Cu3NiCr8S16 in R3m | r2SCAN | E_f: -0.89 eV per atom
La4MgRh in F-43m | r2SCAN | E_f: -0.38 eV per atom
Mg2CrI6 in C2/m | HSE06 | largest magnitude of the magnetisation integrated over one Cr-centred atomic sphere: 3.73 μ_B
KTl2Br4 in P2/m | r2SCAN+rVV10 | unsigned on-site spin magnetic moment (Br, w/ SOC): 0.13 μ_B
K3MnBr5 in I4/mcm | r2SCAN+U+rVV10 | E above hull: 33 meV atom⁻¹ | volumetric mass density: 3.33 g/cm³
CaLa3Y3Se8 in R-3m | r2SCAN+rVV10 | σ_abs/V for a small spherical nanoparticle in water at λ = 400–700 nm: 9.3 μm²/μm³ | σ_abs/V for a small spherical nanoparticle in water at λ = 700–1350 nm: 29 μm²/μm³
Ni9Se8 in Fm-3m | r2SCAN | bulk modulus: 90 GPa
Sc3NiAl2C in Fd-3m | r2SCAN | average part of the total spin magnetisation attributed to each C site: 0.01 μ_B
SrNiRh in Imma | r2SCAN | average partial charge on strontium by Bader partitioning: 1.24 e | average partial charge on nickel by Bader partitioning: -0.36 e | average partial charge on rhodium by Bader partitioning: -0.88 e
Sc5Zr2 in C2/c | r2SCAN | density of states at the Fermi level: 0.95 per eV per atom
Pd7AlGe2 in I4/mmm | r2SCAN | spectral reflectance R(λ) at 450 nm: 54 % | spectral reflectance R(λ) at 550 nm: 61 % | spectral reflectance R(λ) at 633 nm: 63 % | spectral reflectance R(λ) at 650 nm: 63 %
Sn6AsTe3S2 in C2/m | r2SCAN+rVV10 | resistivity–mean free path product along the worst axis: 30.3 ×10⁻¹⁶ Ω m²
MgNb4O10 in P1 | r2SCAN | elastic constant C24: 3.5 GPa | elastic constant C25: -1.0 GPa | elastic constant C26: -10.0 GPa | elastic constant C34: 10.0 GPa | elastic constant C35: -7.9 GPa | elastic constant C36: 30.8 GPa
Mn2Pt5Cu in I4/mmm | r2SCAN | optical dielectric constant (real part, 633 nm): -2.0 | imaginary part of the relative permittivity at 633 nm: 29
K3CrPu2S6 in C2/m | r2SCAN | E_f: -1.70 eV per atom
CsTlSiSe2S in C2/m | r2SCAN+rVV10 | CBM effective mass: 0.99 m_e
Ti4Mo2Ga3C3 in C2/c | r2SCAN | mean Bader atomic volume of titanium: 9.5 Å³ | mean Bader atomic volume of molybdenum: 14.5 Å³ | mean Bader atomic volume of gallium: 19.6 Å³ | mean Bader atomic volume of carbon: 11.3 Å³
Fr2NaAl3F12 in R-3m | r2SCAN | E(VB) − E(VB−1): 0.00 eV
CsPuO4 in P21/c | r2SCAN | me* (DOS): 4.0 m_e | effective DOS Nc (T = 300 K): 2e+20 cm^-3 | energy distance to the next-lowest conduction band with the same spin orientation: 0.02 eV | energy separation to the opposite-spin conduction band minimum: 0.02 eV | effective mass of holes: 6.9 m_e | m*_DOS,h: 7.5 m_e
BaCa2MgCl8 in P2/m | r2SCAN+rVV10 | electron effective mass along the b axis: 0.55 m_e | electron effective mass at 11° from the normal to the bc plane: 0.59 m_e | electron effective mass at 11° from the c axis: 0.70 m_e
YZr2Ag in P4mm | r2SCAN | volume per atom: 23.7 A^3/atom
Na6Be8O11 in P-1 | r2SCAN | electron occupation of the 2p subshell per oxygen atom: 5.1 | barycentre of the filled part of the O 2p band referenced to the valence band edge Ev: -2.01 eV
Cs2Sc2ZrS6 in C2/m | r2SCAN+rVV10 | mh* along a: 0.46 m_e | hole effective mass along the b axis: 0.49 m_e | effective hole mass along the ab-plane normal: 44 m_e
Cu2Au5Zn5 in C2/m | r2SCAN | Fermi-level DOS including spin-orbit effects: 0.25 per eV per atom
Mg3In2Se6 in R3 | r2SCAN+rVV10 | Mg-site Vzz: -1.19 ×10²¹ V/m² | asymmetry parameter of the electric field gradient at Mg: 0.19 | Mg quadrupolar coupling magnitude: 5.72 MHz | Mg NQR frequency ν_NQR (highest line): 1.70 MHz
Na2YHgF8 in P-1 | r2SCAN shifted to the HSE06 gap | index of refraction at 47° to the b-axis for a wavelength of 589 nm: 1.56 | n(589 nm) at 37° from c: 1.88 | index of refraction at 44° to the b-axis for a wavelength of 589 nm: 2.12
ZrCoH3 (zirconium cobalt trihydride) in Cmcm | r2SCAN | modulus of elasticity in shear: 83.6 GPa | E: 211 GPa | Poisson's ratio ν: 0.26 | volumetric mass density: 6.37 g/cm³ | K: 148 GPa | elastic anisotropy index Aᵁ: 0.13 [experimental value: density 6.5 g/cm³]
RhPtGa3 in Immm | r2SCAN | modulus of elasticity in shear: 43.1 GPa | E: 118 GPa | Poisson's ratio ν: 0.37 | volumetric mass density: 10.7 g/cm³ | K: 155 GPa | elastic anisotropy index Aᵁ: 0.89
Ca2Si5N8 in Cc | r2SCAN | average partial charge on calcium by Bader partitioning: 1.55 e | average partial charge on silicon by Bader partitioning: 3.19 e | average partial charge on nitrogen by Bader partitioning: -2.38 e
RbBi(SeO4)2 in R-3 | r2SCAN + SOC | spin splitting ΔEVB: 0.00 meV | VB spin-splitting coefficient α: 0.00 eV Å | spin-orbit-induced spin splitting in the conduction band: 0.00 meV | spin-splitting parameter α of the conduction band: 0.00 eV Å
Ba2SrCu3F14 in C2/c | r2SCAN | E above hull: 0.0 meV atom⁻¹ | E_coh: 4.41 eV per atom | volumetric mass density: 5.01 g/cm³
Sc4RuRh3 in I4/mmm | r2SCAN | computed band gap: 0.00 eV